Calculated properties

Formula  Space group  Theory  D(EF) [per eV per atom]
Y2Pd4ZnGa3  P-4m2  r2SCAN  0.50
In₂MgLa₃  No. 123  r2SCAN  0.74